DFT results

formula; system; functional; remark; specific resistance of the spin-up channel [fΩ m²]; specific resistance of the spin-down channel [fΩ m²]
manganese replacing ruthenium at a Σ9 (221)/[1-10] symmetrical tilt grain boundary in RuAl with the CsCl structure; GB solute coverage = 1.25 atoms nm⁻²; r2SCAN + Landauer transport; "this method missed its lab check on pure metals' clean boundaries; what a magnetic solute adds depends strongly on the functional; may not be converged"; 2.06; 2.19
Ni at the Σ5 (001) twist grain boundary in fcc Rh; substituting for Rh, 1.38 solute atoms per nm²; r2SCAN + Landauer transport; "this method missed its lab check on pure metals' clean boundaries; what a magnetic solute adds depends strongly on the functional; the functionals differ on the solute's moment; may not be converged"; 0.871; 0.825